First-principles data

| crystal | theory | remark | energy relative to the Cmcm structure [meV/atom] |
|---|---|---|---|
| wolframite-type magnesium molybdate | MACE-MPA-0 (machine-learned potential) | doubtful: it includes the strain energy of another functional's geometry | 6.76 |